1. Nd₂B₈O₁₅ [P2/c]: DFT-r2SCAN volume per atom 8.5 Å3/atom
2. C₆H₁₀N₈O₁₂Sr [C2/c]: r2SCAN+rVV10 mean Bader charge on strontium atoms 1.72 e, mean Bader charge on carbon atoms 0.97 e, mean Bader charge on oxygen atoms -0.75 e, mean Bader charge on nitrogen atoms -0.48 e, mean Bader charge on hydrogen atoms 0.53 e
3. Cu2Sb2Se5 [C2/m]: r2SCAN+rVV10 44 component of the elastic stiffness tensor in Voigt notation 22.4 GPa, 55 component of the elastic stiffness tensor in Voigt notation 8.8 GPa, 66 component of the elastic stiffness tensor in Voigt notation 5.1 GPa, 15 component of the elastic stiffness tensor in Voigt notation 1.0 GPa, 25 component of the elastic stiffness tensor in Voigt notation -1.7 GPa, 35 component of the elastic stiffness tensor in Voigt notation -5.7 GPa
4. AlCrNbC [P6₃mc]: DFT-r2SCAN mean Bader charge on niobium atoms 0.98 e, mean Bader charge on chromium atoms 0.82 e, mean Bader charge on aluminum atoms -0.12 e, mean Bader charge on carbon atoms -1.68 e
5. IrRh₂Fe₂Y₂B₄ [Fmmm]: DFT-r2SCAN shortest Fe–B distance 1.98 angstrom, shortest Ir–B distance 2.18 angstrom, shortest Rh–B distance 2.21 angstrom, shortest Y–B distance 2.81 angstrom
6. C₄H₇LiO₆ [P2₁/c]: r2SCAN+rVV10 energy above hull (E_hull) 116 meV per atom, energy of cohesion 4.63 eV/atom, calculated density 1.69 g/cc
7. TiInI₄ [C2/m]: DFT-HSE06 largest unsigned sphere-projected magnetic moment among titanium sites 0.96 μB
8. Sn₃Rh₂Sr₂ [C2/m]: DFT-r2SCAN Sr-site V_zz -7.86 ×10²¹ V/m², (V_xx − V_yy)/V_zz at the Sr site 0.36, Sr quadrupolar coupling constant C_Q (absolute value) 58.0 MHz, maximum strontium nuclear quadrupole resonance (NQR) frequency 9.56 MHz, Rh-site V_zz 3.37 ×10²¹ V/m², (V_xx − V_yy)/V_zz at the Rh site 0.56
9. Ca3C3S [Cm]: DFT-r2SCAN B/G 1.78, compressional wave velocity 6.37 km/s, transverse wave speed c_T 3.61 km/s, mean sound velocity v_m 4.02 km/s, characteristic Debye temperature Θ 461 K, glass limit of κ_lat 1.1 W/(m K)
10. Ba₂SiSe₂S₂ [P2₁/m]: r2SCAN+rVV10 shifted to the HSE06 gap absorption threshold for vertical transitions at α = 1 μm⁻¹ 3.53 eV, calculated excess of the optical onset over the energy gap 0.13 eV, absorption threshold for vertical transitions at α = 10 μm⁻¹ 4.26 eV, α_direct at λ = 589 nm 0.00 per μm, ideal PCE at 0.5 μm absorber thickness (direct transitions only) 1.2 %
11. RbHgCl3 [C2/m]: r2SCAN+SOC magnitude of the valence-band spin splitting 0.00 meV, valence-band spin-splitting strength α_v 0.00 eV Å, spin-orbit-induced spin splitting in the conduction band 0.00 meV, CB spin-splitting coefficient α 0.00 eV Å
12. Zn₄VZr [F4̄3m]: DFT-r2SCAN reflectance at 450 nm 57 %, reflectance at 550 nm 57 %, reflectance at 633 nm 60 %, reflectance at 650 nm 60 %
13. GaFe₂AgTe₄ [I4̄2m]: r2SCAN+rVV10 E(VB) − E(VB−1) in the spin channel of the valence-band maximum 0.69 eV
14. Bi₂AgSbO₆ [R3]: DFT-r2SCAN electron band mass 1.80 mₑ
15. AuAgTl₂Te₂ [P6̄m2]: r2SCAN+rVV10 mean Tl Bader volume 29.3 Å3, mean Ag Bader volume 23.1 Å3, mean Au Bader volume 27.0 Å3, mean Te Bader volume 33.2 Å3
16. Pt₅Ca₂Si₂ [P4/mmm]: DFT-r2SCAN small-sphere absorption in water over the 400–700 nm range 16 μm²/μm³, small-sphere absorption in water over the 700–1350 nm range 3.7 μm²/μm³
17. Bi₄Al₂Sr₃ [C2/c]: r2SCAN+rVV10 density-of-states mass of conduction electrons 0.53 mₑ, effective DOS N_c (T = 300 K) 9.8e+18 per cm³, energy separation to the next conduction band 0.14 eV, hole effective mass m_h* 0.19 mₑ, DOS effective mass m*_DOS (holes) 0.24 mₑ, effective valence band density of states (300 K) 3e+18 per cm³
18. Ta4W2Al3C3 [C2/c]: DFT-r2SCAN ρ × λ (worst axis) 45.7 ×10⁻¹⁶ Ω m²
19. PdCaSi₂ [Immm]: DFT-r2SCAN small-sphere absorption in water over the 400–700 nm range 17 μm²/μm³, small-sphere absorption in water over the 700–1350 nm range 6.7 μm²/μm³
20. ordered In₀.₄Ga₀.₆ [R3̄m]: DFT-r2SCAN plasma energy 8.21 eV, v_F,rms 11.9 ×10⁵ m/s, product of resistivity and mean free path 8.98 ×10⁻¹⁶ Ω m², lowest free-carrier plasma energy 7.46 eV, highest plasma frequency ω_p in any direction 8.56 eV, resistivity–mean free path product along the best axis 8.39 ×10⁻¹⁶ Ω m²
21. Ti2FeRu [Fm-3m], 99Ru Mössbauer spectrum: DFT-r2SCAN Ru IS vs. Ru metal 0.17 mm/s, Ru quadrupole coupling constant 0.00 mm/s
22. HfMg₃₀CaO₃₂ [P4/mmm]: DFT-r2SCAN calcium 3d density of states at the Fermi energy per eV per calcium atom 0.16, hafnium 5d density of states at the Fermi energy per eV per hafnium atom 2.41, oxygen 2p density of states at the Fermi energy per eV per oxygen atom 0.016
23. Y2ScGe2 [Immm]: DFT-r2SCAN yttrium 4d density of states at the Fermi energy per eV per yttrium atom 0.57, scandium 3d density of states at the Fermi energy per eV per scandium atom 0.63, germanium 4s density of states at the Fermi energy per eV per germanium atom 0.008, germanium 4p density of states at the Fermi energy per eV per germanium atom 0.089
24. GaRhRuTa [I4̄m2]: DFT-r2SCAN optical dielectric constant (real part, 633 nm) 20, imaginary part of the dielectric constant at a wavelength of 633 nm 19